Simulation summary

compound, space group, system, theory, remark, result
CrAl4, #87, "(100)-oriented surface, 9.7 Å thick", PBEsol+DMFT, -, largest lasting magnetic moment of any d shell in the paramagnetic regime 2.507 Bohr magnetons; largest instantaneous d-electron local moment 3.042 Bohr magnetons
ordered Sc0.25In0.25Al0.5N, #156, "Va_Al⁰ (site 3 of 4), 48-atom supercell, referenced to the pure elements", PBEsol, -, formation energy 9.04 eV
wolframite-type NiMoO4, -, -, PBEsol+DMFT, not the ground state, largest lasting magnetic moment of any d shell in the paramagnetic regime 1.814 Bohr magnetons; largest instantaneous d-electron local moment 1.871 Bohr magnetons
SrPdIn, #189, -, HSE06, doubtful, D(E) averaged from about 0.2 eV below to about 0.2 eV above E_F 0.442 states/eV per atom
K3LaF6, #12, "(010)-oriented surface, 6.7 Å thick", PBEsol, -, surface energy per unit area 0.23 J m⁻²
Ag2HgBr2I2, #5, "Zn_Ag (site 1 of 2), site fraction 1/10", r²SCAN, -, theoretical maximum bandgap in the neighbourhood of the Fermi energy 1.332 eV; theoretical energy separation between the highest filled and lowest empty states 0.000 eV
TaSnSe2, #187, "Bi_Sn, site fraction 1/9", r²SCAN, -, D(E) averaged from about 0.4 eV below to about 0.4 eV above E_F 0.356 states/eV per atom
VMo8, #139, "(110)-oriented surface, 13.2 Å thick", AM05, -, E_vac − E_F 4.22 eV
SrCuZn2Ga, #44, "(010)-oriented surface, 8.5 Å thick", r²SCAN, -, D(E) averaged from about 0.2 eV below to about 0.2 eV above E_F 0.633 states/eV per atom
ZnVO3, #62, "(001)-oriented surface, 5.0 Å thick", HSEsol, -, maximum spin magnetic moment on a single atom 0.789 Bohr magnetons
LiMgWPd9, #139, -, rVV10, doubtful: it includes the strain energy of another functional's geometry, formation energy per atom -0.25 eV atom⁻¹
LaVO4, #125, "(100)-oriented surface, 11.5 Å thick", r2SCAN+rVV10, -, surface energy per unit area 0.69 J m⁻²
Sc4CNO2, #139, "(100)-oriented surface, 4.5 Å thick", HSE06, -, theoretical band gap 0.00 eV
CaAg2SiSe4, #23, "(100)-oriented surface, 10.6 Å thick", r²SCAN, -, mean nearest-neighbour (NN) spacing 2.478 Å; film thickness measured between the outermost atomic centers 9.849 Å; minimum nearest-neighbour distance 2.283 Å
antiperovskite Rb3AuO, #221, "Cl_O, site fraction 1/7", PBEsol, -, ΔE_sub -1.08 eV
Na3FeF6, #14, "Mn_Fe, site fraction 1/4", LDA+U, -, net μ_spin per cell 19 Bohr magnetons; maximum spin magnetic moment on a single atom 4.229 Bohr magnetons
RbPS3, #71, "Sb_P, site fraction 1/8", PBEsol, -, ΔE_sub 1.35 eV
infinite-layer SrCuO2, -, "Mo_Sr, site fraction 1/8", HSE06, doubtful: it includes the strain energy of another functional's geometry, ΔE_sub 2.30 eV
TeO3, -, "Cl_O in a sheet, site fraction 1/24", PBEsol+D3(BJ), "doubtful: the moment doesn't fit the electron count, so bands are partly filled on this k-mesh", net μ_spin per cell 0.500 Bohr magnetons; maximum spin magnetic moment on a single atom 0.049 Bohr magnetons
Hf3NbO, #166, -, OFR2, -, D(E) averaged from about 0.4 eV below to about 0.4 eV above E_F 0.642 states/eV per atom
Sr5Pd2Sn, #69, "Va_Sr⁰ (3-fold site), 32-atom supercell, referenced to the pure elements", rev-vdW-DF2, doubtful: it includes the strain energy of another functional's geometry, formation energy 1.51 eV
ThNAt, #129, "sheet, 1 layer thick", MS0, -, ionisation energy 5.78 eV
ordered MoS0.25Se1.25Te0.5, #1, "Va_Se⁰ (site 5 of 5), 24-atom supercell, referenced to the pure elements", LDA, doubtful: it includes the strain energy of another functional's geometry, formation energy 3.45 eV
Ga3AlBAs5, Cm, "(010) surface, 7.7 Å film", PBEsol, -, ionisation energy 5.04 eV